DFT results

With PET-MAD-S 1.6+D3(BJ) (machine-learned potential), we obtain for a neutral Te-on-Cd antisite (site 2 of 5) in Cd5HgTe6 [P3m1] (36-atom cell, from the pure elements) an E_f of 2.50 eV.
Calculations on the neutral selenium vacancy (V_Se) (site 1 of 3) in SnPb4Se5 [C2/m] (pure-element reservoirs, 30-atom supercell) with r2SCAN+SOC (remark: doubtful: it includes the strain energy of another functional's geometry) yield an E_f of 2.09 eV.
With DFT (LDA), we obtain for a neutral N vacancy (next to 4 Sc and 2 Y) in YScN2 [Pmmn] (32-atom cell, from the pure elements) an E_f of 3.85 eV.
Calculations on the neutral iridium vacancy (V_Ir) in half-Heusler MnIrSb (pure-element reservoirs, 24-atom supercell) with BLYP (remark: doubtful: it includes the strain energy of another functional's geometry) yield an E_f of 0.09 eV.
With PET-OMat-S (machine-learned potential), we obtain for neutral interstitial palladium (Pd_i) in PdPtSi2 [P2_1/m] (32-atom supercell, -3% in-plane biaxial strain, (010)-oriented in the ordered crystal's frame, pure-element reservoirs) an E_f of 1.98 eV.
With DFT (LDA), we obtain for neutral germanium on the silicon site (Ge_Si) in GeSi2C2Sn [I-4m2] (pure-element reservoirs, 30-atom supercell) (remark: doubtful: it includes the strain energy of another functional's geometry) an E_f of 0.38 eV.
Calculations on neutral interstitial platinum (Pt_i) in CdPt5As [P4/mmm] (pure-element reservoirs, 28-atom supercell) with DFT-PBE yield an E_f of 1.88 eV.
With PBE+D3(BJ), we obtain for a neutral H interstitial in WMo3S7Te [P3m1] (36-atom cell, from the pure elements) an E_f of 0.70 eV.
With SevenNet-0 (machine-learned potential), we obtain for the neutral oxygen vacancy (V_O) in zinc-blende cadmium oxide (oxygen-rich, 32 atoms/cell) an E_f of 2.55 eV.
With DFT-PBEsol, we obtain for the neutral gallium vacancy (V_Ga) in 2H-copper gallium oxide ((0001) biaxial strain ε = -1%, 32-atom cell, relative to the pure elements) (remark: doubtful: it includes the strain energy of another functional's geometry) an E_f of 7.07 eV.
Calculations on the neutral oxygen vacancy (V_O) (site 4 of 6) in titanium orthosilicate [P2] (pure-element reservoirs, 36-atom supercell) with DFT-PBE yield an E_f of 5.31 eV.
With optB88-vdW, we obtain for neutral interstitial sulfur (S_i) in Zn2Cd2SSe3 [Pm] (pure-element reservoirs, 32-atom supercell) (remark: doubtful: it includes the strain energy of another functional's geometry) an E_f of 1.21 eV.
With DFT (LDA), we obtain for neutral tin on the germanium site (Sn_Ge) in SnTiGe2O8 [Cmmm] (pure-element reservoirs, 24-atom supercell) an E_f of 0.60 eV.
With PET-MAD-S 1.6 (machine-learned potential), we obtain for the neutral phosphorus vacancy (V_P) in Nb2CP [P6_3/mmc] (pure-element reservoirs, 32-atom supercell) an E_f of 2.43 eV.
With PET-OMAD-S (machine-learned potential), we obtain for the neutral silicon vacancy (V_Si) in Sn7Si [P3m1] (silicon-rich, 32 atoms/cell) an E_f of 0.59 eV.
With DFT-r2SCAN, we obtain for the neutral antimony vacancy (V_Sb) (site 2 of 2) in Bi2Sb2S3Te3 [Cm] (pure-element reservoirs, 30-atom supercell) (remark: doubtful: it includes the strain energy of another functional's geometry) an E_f of 2.00 eV.
With DFT-PBEsol, we obtain for the neutral aluminum vacancy (V_Al) (site 3 of 4) in Al4As3Bi [P3m1] (pure-element reservoirs, 32-atom supercell) an E_f of 1.46 eV.
Calculations on a neutral Hf vacancy (site 2 of 2) in Hf2Zr3TiN6 [P3m1] (48-atom cell, from the pure elements) with MACE-MPA-0 (machine-learned potential) yield an E_f of 2.99 eV.
Calculations on a neutral lithium interstitial (Li_i) in w-boron nitride (+1.5% biaxial (0001) strain, 48-atom supercell, B-rich conditions) with DFT (LDA) (remark: doubtful: it includes the strain energy of another functional's geometry) yield an E_f of 6.59 eV.
Calculations on neutral carbon on the silicon site (C_Si) (site 7 of 7) in CSi7 [P1] (32-atom supercell at -0.75% equibiaxial strain in (001) of the ordered lattice, carbon-rich environment) with PET-OMat-S (machine-learned potential) yield an E_f of 1.40 eV.
Calculations on neutral zirconium on the hafnium site (Zr_Hf) (site 2 of 2) in ZrHf3O8 [P-42m] (pure-element reservoirs, 24-atom supercell) with DFT-PBE (remark: doubtful: it includes the strain energy of another functional's geometry) yield an E_f of 0.31 eV.
With DFT (LDA), we obtain for a neutral oxygen interstitial (O_i) in 4H-silicon carbide (-0.75% biaxial (0001) strain, 32-atom supercell, C-rich conditions) (remark: doubtful: it includes the strain energy of another functional's geometry) an E_f of 0.29 eV.
With PET-OMat-S (machine-learned potential), we obtain for neutral antimony on the gallium site (Sb_Ga) (next to 1 N) in Al2Ga2N3Sb [Pm] (pure-element reservoirs, 32-atom supercell) an E_f of 0.77 eV.
Calculations on neutral tin on the silicon site (Sn_Si) (site 2 of 4) in SnSi7 [P-4m2] (silicon-rich, 32 atoms/cell) with PET-OMAD-S (machine-learned potential) yield an E_f of -0.12 eV.